Computed values

We ran r²SCAN molecular dynamics on the recoil ejection of Cl from the surface of initially clean asymmetric-dimer Ge(100)-p(2×2) with Cl added to a coverage of 1.6 × 10¹⁴ atoms/cm² (1.28 nm² slab at 0 K, outermost Cl launched along the outward normal, 1 bond to substrate Ge) (remark: this method missed its lab check on differences between elements' cohesive energies; from the kinematics of one elastic head-on hit from behind, so not a sputtering threshold) and found that its He ion energy required to give the threshold recoil in a head-on elastic collision is 10.7 eV, its Ne ion energy required to give the threshold recoil in a head-on elastic collision is 4.24 eV, its Ar ion energy required to give the threshold recoil in a head-on elastic collision is 3.93 eV, its Kr ion energy required to give the threshold recoil in a head-on elastic collision is 4.69 eV, its Xe ion energy required to give the threshold recoil in a head-on elastic collision is 5.85 eV and its threshold electron energy for knock-on ejection is 59.8 keV.
When the recoil ejection of Br from the surface of hydroxylated m-HfO2(-111) (terminal OH: 2.3 nm⁻², bridging OH: 2.3 nm⁻²) with 0.8 nm⁻² Br replacing OH (topmost Br, bonded to 3 Hf atoms of the slab, initial velocity along the outward normal, 1.31 nm² supercell, T = 0 K) is calculated with r²SCAN molecular dynamics (remark: not checked against measurements; it probably comes clear as an ion, and the cost of making it neutral is counted; from the kinematics of one elastic head-on hit from behind, so not a sputtering threshold), the He ion energy required to give the threshold recoil in a head-on elastic collision is 30.3 eV, the Ne ion energy required to give the threshold recoil in a head-on elastic collision is 8.55 eV, the Ar ion energy required to give the threshold recoil in a head-on elastic collision is 6.19 eV, the Kr ion energy required to give the threshold recoil in a head-on elastic collision is 5.51 eV, the Xe ion energy required to give the threshold recoil in a head-on elastic collision is 5.85 eV and the threshold electron energy for knock-on ejection is 172 keV.